DFT results

We ran HSE06@PBE on monoclinic indium gallium phosphide (InGa5P6) (Cm) and found that its calculated smallest direct gap is 1.799 eV.

We ran HSE06 on a freestanding sheet of cadmium scandium selenide (CdSc2Se4) (at the lattice parameters of MgSc2Se4) and found that its calculated smallest direct gap is 2.124 eV.

We ran GW (G0W0@LDA) on KMgP (P4/nmm) and found that its calculated smallest direct gap is 2.652 eV.

In experiments on unstrained CuInS2 (chalcopyrite, I-42d), the band gap is 1.55 eV (direct). We ran r2SCAN on CuAu-type copper indium disulfide (-2% uniaxial strain parallel to [100]) and found that its calculated smallest direct gap is 0.315 eV.

When monoclinic GaCuSiO4 (Cc) ((001)-plane biaxial strain: -0.5%) is calculated with PBE, the calculated smallest direct gap is 1.053 eV.

We ran HSE06@PBE on rhombohedral Sb2STe2 (R3m) ((0001)-plane biaxial strain: +2.25%) and found that its calculated smallest direct gap is 0.452 eV.

When a freestanding sheet of molybdenum(IV) telluride (in-plane εxx = εyy = +1%) is calculated with WC, the calculated smallest direct gap is 1.179 eV.

When monoclinic GeSi2N4 (Pm) ((001)-plane biaxial strain: -2.4%) is calculated with GFN1-xTB (tight binding), the calculated smallest direct gap is 3.844 eV.

When cubic barium calcium titanium oxide (BaCaTi2O6) (Fm-3m) ((111)-plane biaxial strain: -1.5%) is calculated with r2SCAN, the calculated smallest direct gap is 2.238 eV.

When rhombohedral indium tungsten oxide (In6WO12) (R-3) (+1% uniaxial strain parallel to [1-100]) is calculated with HSE06@PBE, the calculated smallest direct gap is 3.635 eV.

When SnGeO4 (P21/c) (+0.5% biaxial strain in the (001) plane) is calculated with HSE06@PBE, the calculated smallest direct gap is 2.789 eV.

When trigonal ScGe2SbSe5 (P3m1) is calculated with rev-vdW-DF2, the calculated smallest direct gap is 0.651 eV.

When trigonal GeSc4Te7 (P-3m1) ((0001)-plane biaxial strain: -1.6%) is calculated with HSEsol, the calculated smallest direct gap is 1.809 eV.

We ran optB86b-vdW on monoclinic Ga2In4P3As3 (Cm) and found that its calculated smallest direct gap is 0.181 eV.

When orthorhombic ScBN2 (Pmmn) (at the lattice parameters of InBN2) is calculated with PBE, the calculated smallest direct gap is 1.495 eV.

In the lab, unstrained C (diamond, Fd-3m) shows a smallest direct gap of 7.12 eV (natural diamond, onset of direct absorption, optical absorption). We ran PBE0@PBE on lonsdaleite (C) (P63/mmc) (+1.6% biaxial strain in the (0001) plane) and found that its calculated smallest direct gap is 6.679 eV.

We ran PBEsol on trigonal Al3P2As (P3m1) and found that its calculated smallest direct gap is 2.346 eV.

We ran HSE06@PBE on a freestanding sheet of Ga4Te2SeS and found that its calculated smallest direct gap is 1.644 eV.

When rhombohedral ordered Mg0.5Zn0.5S (R3m) is calculated with HSE06@PBE, the calculated smallest direct gap is 3.611 eV.

We ran TPSS on orthorhombic In2SbCl (Pmn21) (-2% uniaxial strain parallel to [010]) and found that its calculated smallest direct gap is 0.642 eV.

When unstrained BaTiO3 (tetragonal, P4mm) is measured, the smallest direct gap is 3.13 eV (single crystal, 298 K, from k^2 extrapolation, optical absorption edge). When tetragonal perovskite barium metatitanate ((100)-plane biaxial strain: -0.5%) is calculated with PBE0, the calculated smallest direct gap is 4.496 eV.

When tetragonal lead zirconate titanate 50/50 (P4/mmm) is calculated with PBE0, the calculated smallest direct gap is 3.582 eV.

When cubic ordered Sn0.5Si0.5O2 (F-43m) is calculated with rSCAN, the calculated smallest direct gap is 3.688 eV.

Experimentally, SnO2 (P42/mnm) has a band gap of 3.6 eV (bulk). When rutile tin(IV) oxide (P42/mnm) is calculated with B3LYP, the calculated smallest direct gap is 2.877 eV.